Task: estimate the diffusion Monte Carlo on cohesion (with LDA's fixed nodes) result for Ca3(BO3)P [P63/mmc].
Answer: cohesive energy by diffusion Monte Carlo 5.49 eV per atom

Q: What does r2SCAN meta-GGA give for HfZrN [Pmn21]?
A: The volume is 16 Å³ per atom.

Q: What does r2SCAN meta-GGA give for Hf2MnSi2 [C2/m]?
A: The density is 9.64 g/cm³, the energy above competing phases is 42 meV/atom, the cohesive energy is 5.79 eV/atom and the states at Fermi level is 0.53 per eV per atom.

Task: estimate the HSE06 hybrid DFT result for ordered Cs$_{0.75}$Na$_{0.25}$Pb [Cmcm].
Answer: calculated least direct gap 1.12 eV and calculated band gap with spin-orbit coupling 0.80 eV

Q: What does DFT (PBEsol) give for AsPbPd$_{5}$ [P4/mmm]?
A: The net moment is 0.0 μB per atom.

Q: What does derived from the RPA on the volume (on r2SCAN's orbitals) give for BeIn$_{2}$Te$_{4}$ [I$\bar{4}$]?
A: The density by the RPA is 5.67 g/cm³.

Q: What does r2SCAN+DMFT at 600 K with a fixed double counting, paramagnetic give for Co$_{3}$RuY$_{3}$ [Cmcm]?
A: The paramagnet's gap by DMFT is 0.0 eV, the mass enhancement by DMFT is 1.39, the electronic heat capacity coefficient γ by DMFT, per formula unit is 24.7 mJ/(mol K²), the largest instantaneous local moment along one axis by DMFT is 1.49 μB and the paramagnet's largest lasting local moment along one axis by DMFT is 0.33 μB.

Q: What does r2SCAN meta-GGA give for the Li$_{3}$Sb$_{4}$V$_{2}$(11$\bar{2}$0) surface [P6$_{3}$/mmc]?
A: The work function is 3.6 eV.

Task: estimate the HSE06 hybrid DFT result for Al$_{2}$BeN$_{4}$Si [Pmn2$_{1}$].
Answer: calculated least direct gap 6.49 eV

Task: estimate the HSE06 under pressure (with r2SCAN+rVV10's cells and pressures) result for Ho$_{3}$O$_{6}$Sc [R$\bar{3}$] (remark: 4f levels left out).
Answer: least direct HSE06 gap's slope with the logarithm of the volume -5.64 eV

Task: estimate the r2SCANh result for AsRb$_{3}$S$_{3}$ [P2$_{1}$3].
Answer: energy given off on taking up O2 4.92 eV per molecule and mass that the first step takes up as O2 9.0 %

Task: estimate the derived from diffusion Monte Carlo on cohesion (with LDA's fixed nodes) and from the RPA on formation and cohesion (on r2SCAN's orbitals) result for AlSbO4 [Cmmm].
Answer: shortfall of the RPA's cohesive energy 0.29 eV per atom